DFT results

Compound; Space group; Case; Method; Result
lonsdaleite Ge; -; +2.4% equibiaxial strain in (0001), other strain components zero; GFN1-xTB (tight binding); lowest Γ-point phonon frequency excluding acoustic modes (imaginary reported as negative) 51.15 1/cm
cubic Li2AuGe; #216; -; DFT-PBE; lowest Γ-point phonon frequency excluding acoustic modes (imaginary reported as negative) 123.1 1/cm
Ge3Si; P-4m2; +1.5% shear strain between [100] and [001]; DFT-PBEsol; lowest Γ-point phonon frequency excluding acoustic modes (imaginary reported as negative) 81.33 1/cm
α-PbO; -; biaxial ε_∥ = -0.5%, (001) plane; PET-OMat-S+D3(BJ) (machine-learned potential); lowest Γ-point phonon frequency excluding acoustic modes (imaginary reported as negative) 81.11 1/cm
Mg2Cd3S4Se; R3m; -; SevenNet-0 (machine-learned potential); lowest Γ-point phonon frequency excluding acoustic modes (imaginary reported as negative) 23.75 1/cm
orthorhombic Hf3SnO8; #71; using the Ti3SnO8 cell parameters; DFT-r2SCAN; "lowest Γ-point phonon frequency excluding acoustic modes (imaginary reported as negative) -159.2 1/cm; ⟨ε_∞⟩ 4.210; n_∞ (orientational average) 2.052"
InGaPAs; R3m; -; MACE-MPA-0 (machine-learned potential); lowest Γ-point phonon frequency excluding acoustic modes (imaginary reported as negative) 58.38 1/cm
cubic Cs2NaFeF6; Fm-3m; -; MACE-MPA-0 (machine-learned potential); lowest Γ-point phonon frequency excluding acoustic modes (imaginary reported as negative) 73.26 1/cm
orthorhombic Cu3PSb; #25; -; DFT-PBE; lowest Γ-point phonon frequency excluding acoustic modes (imaginary reported as negative) 61.30 1/cm
trigonal GaB3N2P2; #156; -; GFN1-xTB (tight binding); lowest Γ-point phonon frequency excluding acoustic modes (imaginary reported as negative) -39.47 1/cm
tetragonal Sn3S2Se; #139; -; PET-OMat-S (machine-learned potential); lowest Γ-point phonon frequency excluding acoustic modes (imaginary reported as negative) -61.59 1/cm
PbAl4; R-3m; -; PET-OMat-S (machine-learned potential); lowest Γ-point phonon frequency excluding acoustic modes (imaginary reported as negative) 28.20 1/cm
zinc-blende AlP; F-43m; -0.8% biaxial strain in the (001) plane; PET-OMat-S (machine-learned potential); lowest Γ-point phonon frequency excluding acoustic modes (imaginary reported as negative) 431.0 1/cm
tetragonal HfZrN2; #123; biaxial ε_∥ = +1%, (001) plane; SevenNet-l3i5 (machine-learned potential); lowest Γ-point phonon frequency excluding acoustic modes (imaginary reported as negative) 136.8 1/cm
hexagonal Ti3In2Ga3; #187; -; PET-OMat-S (machine-learned potential); lowest Γ-point phonon frequency excluding acoustic modes (imaginary reported as negative) 64.72 1/cm
trigonal Ga5Al5C6N2; #156; -; PET-OMat-S (machine-learned potential); lowest Γ-point phonon frequency excluding acoustic modes (imaginary reported as negative) 58.99 1/cm
cubic perovskite SrZrO3; -; -; DFT-PBEsol; lowest Γ-point phonon frequency excluding acoustic modes (imaginary reported as negative) -79.12 1/cm
orthorhombic VSnS4; #65; -; MACE-MPA-0 (machine-learned potential); lowest Γ-point phonon frequency excluding acoustic modes (imaginary reported as negative) -90.88 1/cm
orthorhombic In4PAs3; #25; -; MACE-MPA-0 (machine-learned potential); lowest Γ-point phonon frequency excluding acoustic modes (imaginary reported as negative) 50.72 1/cm
rhombohedral Sb2Te3; #166; +2% equibiaxial strain in (0001), other strain components zero; PBE+D3(BJ); lowest Γ-point phonon frequency excluding acoustic modes (imaginary reported as negative) 48.80 1/cm
Cd3Hg3Zn2Se8; Cmm2; +2.4% biaxial strain in the (001) plane, other dimensions held; DFT-PBEsol; lowest Γ-point phonon frequency excluding acoustic modes (imaginary reported as negative) 25.91 1/cm
trigonal Nb4BCO2; #164; -; SevenNet-0 (machine-learned potential); lowest Γ-point phonon frequency excluding acoustic modes (imaginary reported as negative) 20.95 1/cm
tetragonal BaAl2PbO6; #123; -; MACE-MPA-0 (machine-learned potential); lowest Γ-point phonon frequency excluding acoustic modes (imaginary reported as negative) -67.49 1/cm
ZrTi3O8; P2/m; -1% biaxial strain in the (010) plane; DFT-r2SCAN; "lowest Γ-point phonon frequency excluding acoustic modes (imaginary reported as negative) -110.6 1/cm; ⟨ε_∞⟩ 6.407; n_∞ (orientational average) 2.531"
tetragonal SrCuNiAs2; #119; -; SevenNet-0 (machine-learned potential); lowest Γ-point phonon frequency excluding acoustic modes (imaginary reported as negative) -43.71 1/cm
L12 PdAu3; -; +3% strain along the [001] axis, no transverse cell relaxation; PET-OMat-S (machine-learned potential); lowest Γ-point phonon frequency excluding acoustic modes (imaginary reported as negative) 76.15 1/cm
galena (PbS); Fm-3m; +1.5% uniaxial strain along [001], other dimensions held; PET-OMat-S (machine-learned potential); lowest Γ-point phonon frequency excluding acoustic modes (imaginary reported as negative) -37.15 1/cm
rhombohedral Ru4GeSi3; #146; -; DFT-PBE; lowest Γ-point phonon frequency excluding acoustic modes (imaginary reported as negative) 145.4 1/cm
TiHfCN; P4/mmm; -1% biaxial strain in the (001) plane; DFT-PBE; lowest Γ-point phonon frequency excluding acoustic modes (imaginary reported as negative) 222.5 1/cm
tetragonal LaYPt4Sn4; #99; -; PET-MAD-S 1.6 (machine-learned potential); lowest Γ-point phonon frequency excluding acoustic modes (imaginary reported as negative) -37.47 1/cm
rhombohedral LuInGa2O6; #146; -; MACE-MPA-0 (machine-learned potential); lowest Γ-point phonon frequency excluding acoustic modes (imaginary reported as negative) 125.3 1/cm
hexagonal Ta2VN3; #187; -; PET-OMat-S (machine-learned potential); lowest Γ-point phonon frequency excluding acoustic modes (imaginary reported as negative) 70.53 1/cm